[DFT (PBEsol)] Mg4Rh2SnGe in P-6m2: E_f = -0.46 eV/atom
[TPSS] BaGa4O7 in P6_3/m, No. 176 (remark: doubtful: it includes the strain energy of another functional's geometry): E_f = -2.16 eV/atom
[DFT (r2SCAN)] Au2Ag4In3Sn in Amm2: E_f = -0.02 eV/atom
[PET-MAD-S 1.6 (machine-learned potential)] Ru2ZnAl3 in P4/mmm, No. 123: E_f = -0.59 eV/atom
[DFT (PBEsol)] ordered Rb0.8K0.2F in I4/m, No. 87: E_f = -2.67 eV/atom
[hybrid DFT (HSE06)] Nb3CN2 in P2_1, No. 4 (remark: doubtful: it includes the strain energy of another functional's geometry): E_f = -1.05 eV/atom
[DFT (PBEsol)] Ca2Mn2CuNiAs4 in I2_12_12_1, No. 24: E_f = -0.48 eV/atom
[N12] ZnTeO3 (zinc tellurite) in Pnma, No. 62: E_f = -1.20 eV/atom [experiment: ZnTeO3 (Pbca): formation enthalpy -717.4 kJ/mol (crystalline)]
[DFT (LDA)] monoclinic lanthanum orthotantalate (remark: doubtful: it includes the strain energy of another functional's geometry): E_f = -3.63 eV/atom
[DFT (LDA)] SrAuGa2Sn in Imm2, No. 44 (remark: doubtful: it includes the strain energy of another functional's geometry): E_f = -0.55 eV/atom
[DFT (r2SCAN)] CaMg4La5 in P4/mmm, No. 123: E_f = -0.08 eV/atom
[r2SCAN+SOC] SrPdP in Amm2, No. 38: E_f = -1.12 eV/atom
[hybrid DFT (HSE06)] CoTeI in P2_1/m, No. 11, two-dimensional (2D) nanosheet, 1L (remark: doubtful: it includes the strain energy of another functional's geometry): E_f = -0.28 eV/atom
[hybrid DFT (HSE06)] Al11InSb12 in Cm, No. 8: E_f = 0.02 eV/atom
[DFT (PBEsol)] SnAsTe3 in P2_1/m, No. 11: E_f = -0.08 eV/atom
[DFT (r2SCAN)] MgPdAuZn in F-43m: E_f = -0.54 eV/atom